{"formula": "monoclinic Si2GeO6", "sg": "#5", "xc": "DFT-PBEsol", "remark": "doubtful", "shortest Ge–neighbor distance in the first coordination shell [Å]": 1.757, "longest Ge bond length in the first coordination shell [Å]": 1.760}
{"formula": "GeSiO4", "sg": "C2", "xc": "DFT-PBEsol", "shortest Ge–neighbor distance in the first coordination shell [Å]": 1.726, "longest Ge bond length in the first coordination shell [Å]": 1.744}
{"formula": "monoclinic ordered Si0.5Ge0.25Sn0.25", "sg": "#8", "xc": "DFT (LDA)", "shortest Ge–neighbor distance in the first coordination shell [Å]": 2.414, "longest Ge bond length in the first coordination shell [Å]": 2.612}
{"formula": "monoclinic ordered Ge0.5Si0.5SSe", "sg": "#5", "xc": "DFT (LDA)", "shortest Ge–neighbor distance in the first coordination shell [Å]": 2.240, "longest Ge bond length in the first coordination shell [Å]": 2.356}
{"formula": "monoclinic ordered NiGe0.125Si0.875", "sg": "#6", "xc": "DFT-PBE", "shortest Ge–neighbor distance in the first coordination shell [Å]": 2.348, "longest Ge bond length in the first coordination shell [Å]": 2.729}
{"formula": "monoclinic In2Ag2GeS6", "sg": "#9", "xc": "DFT-PBEsol", "shortest Ge–neighbor distance in the first coordination shell [Å]": 2.204, "longest Ge bond length in the first coordination shell [Å]": 2.220}
{"formula": "Pt3NiGe2Si2", "sg": "Pm", "xc": "DFT-PBE", "shortest Ge–neighbor distance in the first coordination shell [Å]": 2.441, "longest Ge bond length in the first coordination shell [Å]": 2.867}
{"formula": "Pd3PtGe2Si2", "sg": "Pm", "xc": "DFT-PBEsol", "shortest Ge–neighbor distance in the first coordination shell [Å]": 2.477, "longest Ge bond length in the first coordination shell [Å]": 2.895}
{"formula": "monoclinic Mg10GeBi", "sg": "#5", "xc": "DFT-PBE", "shortest Ge–neighbor distance in the first coordination shell [Å]": 3.056, "longest Ge bond length in the first coordination shell [Å]": 3.237}
{"formula": "monoclinic ordered Ge0.25Si0.75O2", "sg": "#10", "xc": "DFT-PBEsol", "shortest Ge–neighbor distance in the first coordination shell [Å]": 1.843, "longest Ge bond length in the first coordination shell [Å]": 1.925}
{"formula": "monoclinic ordered Ge0.2Si0.8C", "sg": "#8", "xc": "DFT-r2SCAN", "shortest Ge–neighbor distance in the first coordination shell [Å]": 1.944, "longest Ge bond length in the first coordination shell [Å]": 1.964}
{"formula": "IrNi3Ge2Si2", "sg": "Pm", "xc": "DFT-PBEsol", "shortest Ge–neighbor distance in the first coordination shell [Å]": 2.343, "longest Ge bond length in the first coordination shell [Å]": 2.787}